Simulation summary

Al₉Pt₃Y₂ [C2/c, no. 15]
functional: r²SCAN
resistivity × MFP, worst axis: 84.2 ×10⁻¹⁶ Ω m²
charge-current spin polarization P_j: 91 %

Ag₂AsBaBi [P4/nmm, no. 129]
functional: r2SCAN+rVV10
ε_1 at 633 nm: 9.5
ε_2 at 633 nm: 8.6

FeMnZr₂ [P4/mmm, no. 123]
functional: r²SCAN
electric field gradient V_zz at Zr: -0.61 ×10²¹ V/m²
quadrupole asymmetry parameter for zirconium: 0.00
magnitude of the Zr quadrupole coupling constant: 2.61 MHz
highest ν_NQR(Zr): 0.783 MHz
electric field gradient V_zz at Mn: -0.04 ×10²¹ V/m²
electric field gradient V_zz at Fe: 0.21 ×10²¹ V/m²

Al₇FO₁₆Sr₆ [I-42d, no. 122]
functional: r²SCAN
modulus of elasticity in shear: 51.5 GPa
Young's modulus: 133 GPa
transverse contraction ratio: 0.29
density: 3.52 g/cm³
B: 106 GPa
elastic anisotropy index Aᵁ: 0.09

CS₅Sc₅ [C2/m, no. 12]
functional: r²SCAN
partial DOS of Sc 3d states at E_F per eV and Sc atom: 0.40
partial DOS of C 2p states at E_F per eV and C atom: 0.046
partial DOS of S 3p states at E_F per eV and S atom: 0.030

ZnSO4·H2O [C2/c]
functional: r²SCAN
effective mass m_n* for electrons 6° away from [10−1]: 0.48 m_e
effective mass of electrons along the crystallographic b axis: 0.51 m_e
m_e* along [101]: 0.53 m_e

OPuTe [P4/nmm, no. 129]
functional: r²SCAN
N(E_F) with SOC: 0.46 per eV per atom

Cl₂I₄NbRb₂ [C2/m, no. 12]
functional: r2SCAN+rVV10 shifted to the HSE06 gap
index of refraction at 589 nm for light polarized 18° from the c-axis: 2.04
principal refractive index at 589 nm (23° from a): 2.25
refractive index at 589 nm in a direction 21° from the b axis: 2.30

Ca₄InSn₂ [R-3m, no. 166]
functional: r²SCAN
N(E_F) with SOC: 0.51 per eV per atom

IrMg₃Pd₂ [Cmmm, no. 65]
functional: r²SCAN
Ir 5d orbital occupancy per atom: 8.7
occupied Ir 5d band center relative to the Fermi level: -2.11 eV
Pd 4d orbital occupancy per atom: 9.6
occupied Pd 4d band center relative to the Fermi level: -3.19 eV

Co₂GeLa [P6₃/mmc, no. 194]
functional: r²SCAN
magnitude of the Co quadrupole coupling constant: 65.5 MHz
highest ν_NQR(Co): 14.0 MHz
electric field gradient V_zz at Ge: 9.52 ×10²¹ V/m²
quadrupole asymmetry parameter for germanium: 0.00
magnitude of the Ge quadrupole coupling constant: 45.1 MHz
highest ν_NQR(Ge): 7.52 MHz

CsSc(SO4)2 [P-3m1]
functional: r2SCAN shifted to the HSE06 gap
static index of refraction (electronic only): 1.57
high-frequency relative permittivity: 2.45
refractive index at 589 nm: 1.58
long-wavelength Δn: 0.003
refractive-index anisotropy at 589 nm: 0.002
Abbe number: 58
observed: CsSc(SO4)2 (trigonal, anhydrous alum type, P321): refractive index = 1.563 (single crystal, at 589 nm, along c)

BaMo₂O₈Rb₂ [R-3m, no. 166]
functional: r²SCAN
electric field gradient V_zz at Rb: -5.81 ×10²¹ V/m²
quadrupole asymmetry parameter for rubidium: 0.00
magnitude of the Rb quadrupole coupling constant: 18.8 MHz
highest ν_NQR(Rb): 9.38 MHz
electric field gradient V_zz at Ba: -20.0 ×10²¹ V/m²
quadrupole asymmetry parameter for barium: 0.00

AsBi₂La₄Sb [P2/m, no. 10]
functional: r2SCAN+rVV10
free-carrier plasma frequency: 0.95 eV
root-mean-square Fermi velocity: 3.82 ×10⁵ m/s
resistivity–mean free path product (ρλ): 222 ×10⁻¹⁶ Ω m²
plasma frequency along the direction where it is lowest: 0.90 eV
ω_p,max: 1.03 eV
product of resistivity and electron mean free path along the most favourable axis: 194 ×10⁻¹⁶ Ω m²

IrLa₈S₃Se₄ [R-3m, no. 166]
functional: r2SCAN+rVV10
reflectivity for light of wavelength 450 nm: 24 %
reflectivity for light of wavelength 550 nm: 16 %
reflectivity for light of wavelength 633 nm: 27 %
reflectivity for light of wavelength 650 nm: 29 %

N₂SnSr₂ [Cmce, no. 64]
functional: r²SCAN
Sn 5s orbital occupancy per atom: 1.3
occupied Sn 5s band center relative to the Fermi level: -7.39 eV
Sn 5p orbital occupancy per atom: 2.1
occupied Sn 5p band center relative to the Fermi level: -3.01 eV
N 2p orbital occupancy per atom: 4.6
occupied N 2p band center relative to the Fermi level: -1.97 eV

Fe2Rh [Cmmm]
functional: r²SCAN
remark: metallic, and in good metals electrons carry most of the heat
Pugh's ductility index (B/G): 1.96
v_l: 6.17 km/s
shear wave velocity: 3.40 km/s
mean sound velocity v_m: 3.79 km/s
Debye temperature (Θ_D): 481 K
κ_L,min: 1.3 W/m·K

Rh₅VZr₆ [Immm, no. 71]
functional: r²SCAN
partial DOS of Zr 4d states at E_F per eV and Zr atom: 0.81
partial DOS of V 3d states at E_F per eV and V atom: 0.72
partial DOS of Rh 4d states at E_F per eV and Rh atom: 0.56

AgBaSb [P6₃/mmc, no. 194], Mössbauer hyperfine parameters of 121Sb
functional: r2SCAN+rVV10
Sb isomer shift δ (vs. InSb): 1.40 mm/s
Sb quadrupole interaction eQV_zz: 6.47 mm/s
electric field gradient V_zz at Sb: -14.8 ×10²¹ V/m²
quadrupole asymmetry parameter for antimony: 0.00

CoF₆Sr₂ [P2₁/c, no. 14]
functional: r2SCAN+U
Co atomic magnetic moment μ(Co): 2.61 μB

Ba₂InO₆Pu [P-1, no. 2]
functional: r2SCAN shifted to the HSE06 gap
threshold energy for direct absorption of 1 per micrometer: 3.26 eV
calculated energy difference ΔE (absorption onset minus band gap): 0.55 eV
threshold energy for direct absorption of 10 per micrometer: 4.01 eV
absorption coefficient at 589 nm from direct transitions: 0.00 per μm
photovoltaic efficiency limit of a 0.5 μm film from direct optical transitions: 3.4 %

AsRhTi [Pnma, no. 62]
functional: r²SCAN
elastic modulus c11: 271 GPa
elastic modulus c12: 142 GPa
elastic modulus c13: 132 GPa
elastic modulus c22: 283 GPa
elastic modulus c23: 160 GPa
elastic modulus c33: 335 GPa

Co₆Ge₆U [P6/mmm, no. 191]
functional: r²SCAN
avg. Bader charge (U): 1.39 e
avg. Bader charge (Co): -0.16 e
avg. Bader charge (Ge): -0.07 e

Mo₂Pd₈V [C2/m, no. 12]
functional: r²SCAN
magnitude of the Mo quadrupole coupling constant: 0.752 MHz
highest ν_NQR(Mo): 0.224 MHz

Ca₂GeOSr [P4/mmm, no. 123]
functional: r²SCAN
magnitude of the Ca quadrupole coupling constant: 4.14 MHz
highest ν_NQR(Ca): 0.888 MHz
electric field gradient V_zz at Ge: 4.76 ×10²¹ V/m²
quadrupole asymmetry parameter for germanium: 0.00
magnitude of the Ge quadrupole coupling constant: 22.6 MHz
highest ν_NQR(Ge): 3.76 MHz

Ba₂O₁₆Zr₇ [R-3, no. 148]
functional: r2SCAN shifted to the HSE06 gap
threshold energy for direct absorption of 1 per micrometer: 5.67 eV
calculated energy difference ΔE (absorption onset minus band gap): 0.24 eV
threshold energy for direct absorption of 10 per micrometer: 5.94 eV
absorption coefficient at 589 nm from direct transitions: 0.00 per μm
photovoltaic efficiency limit of a 0.5 μm film from direct optical transitions: 0.0 %

In₈Mg₃Sr₃ [Immm, no. 71]
functional: r²SCAN
volume: 27.4 Å³ per atom

CuPbSe₃Sm [Cmcm, no. 63]
functional: r2SCAN+rVV10
electron DOS effective mass: 2.0 m_e
conduction-band effective DOS at room temperature: 7.3e+19 cm⁻³
energy separation between the two lowest conduction bands: 0.16 eV
m_h: 1.4 m_e
m_h* (DOS): 2.5 m_e
N_v at room temperature: 1e+20 cm⁻³

Bi₂La₅Pd [Pnma, no. 62]
functional: r2SCAN+rVV10
total spin magnetization with SOC: 1.28 μB per formula unit

Cu₄MgP₂ [P4₂/mnm, no. 136]
functional: HSE06
calculated bandgap energy: 0.00 eV

InRuSc₂ [P4/mmm, no. 123]
functional: r²SCAN
elastic modulus c11: 205 GPa
elastic modulus c12: 52.1 GPa
elastic modulus c13: 78.3 GPa
elastic modulus c33: 110 GPa
elastic modulus c44: 68.4 GPa
elastic modulus c66: 56.4 GPa

Cs₂F₅Pt [P4/mmm, no. 123]
functional: r2SCAN shifted to the HSE06 gap
calculated energy difference ΔE (absorption onset minus band gap): 0.03 eV
threshold energy for direct absorption of 10 per micrometer: 2.63 eV
absorption coefficient at 589 nm from direct transitions: 0.00 per μm
photovoltaic efficiency limit of a 0.5 μm film from direct optical transitions: 9.9 %